{"compound": "Cd3Se2Te", "space_group": "P3m1", "method": "r2SCAN meta-GGA", "mean atomic volume [Å3/atom]": 30.9}
{"compound": "Sn3GeS4", "space_group": "P2/c", "method": "DFT (PBEsol)", "mass density [g/cm³]": 5.095, "mean nearest-neighbour distance [Å]": 2.700, "unit cell dimension a [Å]": 6.956, "b [Å]": 7.999, "c [Å]": 6.910, "lattice parameter β (conventional cell) [°]": 109.2}